First-principles data

C10H8MnN6O4S2 (P-1) was studied in r2SCAN+rVV10 and HSE06, where its total (electronic + ionic) dielectric constant equals 5.2.
Within r2SCAN meta-GGA, Bi3NbO7 (C2221) is found to have a Kurtz–Perry effective second-harmonic generation coefficient d_KP of 0.21 pm/V, a largest nonlinear optical coefficient d with fundamental and second harmonic polarised in the same direction of 0.28 pm/V and a nonlinear optical Miller delta δ_M of 0.001 pm/V.
Within r2SCAN meta-GGA, orthorhombic Ga2O4Sn (Ama2) is found to have an average volume per atom of 14.9 A^3/atom.
Within r2SCAN+U+rVV10, monoclinic vanadyl hydroxide (C2/c) is found to have a V phonon band center of 342 cm^-1, an O phonon band center of 467 cm^-1 and a H phonon band center of 1634 cm^-1.
Within HSE06 with spin–orbit coupling, hole-type charge carriers in orthorhombic La3O8Re (Cmcm) is found to have a maximum S²σ/τ at 300 K of 15 ×10¹⁰ W/(m K² s), a maximum S²σ/τ at 600 K of 23 ×10¹⁰ W/(m K² s) and a maximum S²σ/τ at 900 K of 22 ×10¹⁰ W/(m K² s).
Within r2SCAN meta-GGA, hexagonal N2NbY (P63/mmc) is found to have a root-mean-square displacement of Y along one axis at 298 K of 0.052 Å, a root-mean-square displacement of Nb along one axis at 298 K of 0.045 Å and a root-mean-square displacement of N along one axis at 298 K of 0.059 Å.
rhombohedral ordered LiTa0.5Nb0.5O3 (R3) was studied in r2SCAN meta-GGA, where its axial thermal expansivity (1/a)(da/dT) at 300 K equals 16.1 ppm/°C, its α_b (300 K) equals 16.1 ppm/°C and its coefficient of thermal expansion (CTE) in the c direction at 300 K equals 4.3 ppm/°C.
Within r2SCAN meta-GGA, trigonal GeIrO6Sr (P-31c) (evaluated at temperature T = 600 K) is found to have a cubic anharmonicity of the forces at classical thermal amplitudes as a percentage of the harmonic term of 19, a four-phonon share of heat-carrying phonon scattering in per cent of 9 and a percent of lattice heat conduction due to interband phonon tunneling of 10.
Within HSE06 with spin–orbit coupling, holes in CaPd2F6 (C2/c) is found to have a Seebeck coefficient α for a doping density of 1e+18/cm³ at 600 K of 718 μV K⁻¹, a Seebeck coefficient α for a doping density of 1e+19/cm³ at 600 K of 519 μV K⁻¹, a Seebeck coefficient α for a doping density of 1e+20/cm³ at 600 K of 321 μV K⁻¹ and a Seebeck coefficient α for a doping density of 1e+21/cm³ at 600 K of 126 μV K⁻¹.
Within r2SCAN+U, orthorhombic MnO5V2 (Cmcm) (evaluated at temperature T = 300 K) is found to have a lattice contribution to the thermal conductivity of 10 W/m·K, an isotopically pure κ_ph of 10 W/m·K, a κ_lat (grain size 100 nm) of 6.1 W/m·K, a phonon thermal diffusivity of 3.6 mm²/s, a ρc_v of 2.74 MJ/(m³ K) and a C_v-weighted anharmonic phonon linewidth as % of frequency of 2.3.
orthorhombic Na3OS3V (Pnma) was studied in HSE06 hybrid DFT, where its ε_inf equals 3.71, its refractive index (RI) equals 1.92, its optical anisotropy Δn equals 0.242, its below-bandgap Fresnel reflectance equals 0.100 and its high-frequency polarizability α_∞ equals 19.0 Å³ per formula unit.
hexagonal TlCu(CO3)(OH) (P63/m) was studied in r2SCAN+rVV10, where its rms displacement of Tl along c at 298 K equals 0.158 Å, its rms thermal displacement of Tl atoms normal to the c axis at 298 K equals 0.133 Å, its rms displacement of Cu along c at 298 K equals 0.094 Å, its rms thermal displacement of Cu atoms normal to the c axis at 298 K equals 0.120 Å, its rms displacement of H along c at 298 K equals 0.225 Å and its rms thermal displacement of H atoms normal to the c axis at 298 K equals 0.185 Å.